Calculated properties

Hg₃Zn₅S₆Te₂ (space group #156) / HSE06 / calculated minimum vertical band gap 0.613 eV
Li₃PSe₄ (space group #121) / PET-OMAD-S (machine-learned potential) (remark: without LO-TO splitting) / ω_max(Γ) 427 cm^-1
C₁₄H₁₈Au₂Cl₄N₂ (space group #12), +0.75% biaxial strain in the (001) plane / LDA / calculated minimum vertical band gap 1.541 eV
MnPt7Si2 (space group I4/mmm) / SOGGA (remark: doubtful: it includes the strain energy of another functional's geometry) / formation energy from the elements -0.6 eV atom⁻¹
C2HgN2Se2 (space group P21/c), -1% uniaxial strain along [010] / r2SCAN+D3(BJ) (remark: doubtful) / directional harmonic mean hole mass ⟨1/m_h*⟩⁻¹ 1.208 m_0
WMo₂Te₆ (space group #12) / rev-vdW-DF2 / density of states within about 0.2 eV of the Fermi energy 0.539 states/eV per atom
Pt2B (space group Pnnm), at 16 GPa / HSE06 / density of states within about 0.2 eV of the Fermi energy 0.161 states/eV per atom
B2NP, sheet, on the lattice of B2NAs / PBEsol / ionization energy 5.5 eV
TaNi₇ (space group #139), on the lattice of TaPd7 / r²SCAN / magnetization M 0.3 Bohr magnetons per atom
CdSrPBr (space group #160) / PET-OMat-S (machine-learned potential) (remark: without LO-TO splitting) / ω_max(Γ) 249 cm^-1
Ba₂ZnMoO₆ (space group #225) / PBEsol / atomic volume 13 Å³ per atom
Ta₅Zr₂ (space group #139) / PBEsol / density of states within about 0.2 eV of the Fermi energy 1.372 states/eV per atom
MgTaCo4Ga2 (space group P4/mmm), +1.5% uniaxial strain along [110] / r²SCAN / density of states within about 0.2 eV of the Fermi energy 0.482 states/eV per atom / spin polarization P close to the Fermi level 45.01 % / highest spin magnetic moment among all atomic sites 0.557 μ_B / strain energy E_s 1.332 meV atom⁻¹ / uniaxial stress σ (positive in tension) 2.232 GPa
Ga₅N₃As₂ (space group #5) / HSE06 / average electron effective mass 0.11 m_0
ordered NiGe₀.₅Si₀.₅ (space group #11), +1% biaxial strain in the (001) plane / r²SCAN / atomic volume 13 Å³ per atom
TaAu₂ (space group #65) / WC / density of states within about 0.2 eV of the Fermi energy 1.009 states/eV per atom
MgCdZnSe₃ (space group #44) / HLE17 / average electron effective mass 0.19 m_0
TiSn₃Se₈, atomically thin sheet, +0.75% uniaxial strain in its plane, at right angles to a shortest lattice vector / PBEsol / electron work function 5.7 eV
YTaN₂O (space group #99), at 10 GPa / TASK / average electron effective mass 0.24 m_0
CoNi₅ (space group #10), +1% biaxial strain in the (100) plane / PBEsol / atomic volume 10 Å³ per atom
KAuCl₄ (space group #15) / HSE06 / calculated bandgap energy 3.1 eV
Rb2I3BrF2 (space group Cmcm), Amm2 order with 50% unlike pairs / PBE0-1/3+SOC / calculated bandgap energy 3.5 eV
ZrCoGa₂ (space group #63) / HSE06 / atomic volume 15 Å³ per atom
Rb₂Al₂Se₃S (space group #6) / HSE06 / calculated minimum vertical band gap 3.943 eV / median energy of optical excitations 7.442 eV